Compound; Symmetry; Case; Theory; Remark; Highest phonon wavenumber at q = 0 (without LO–TO splitting) [1/cm]
Rb2Sc2F4Br3Cl; I4mm; -4.5% biaxial strain in the (001) plane; r²SCAN; without LO-TO splitting; 712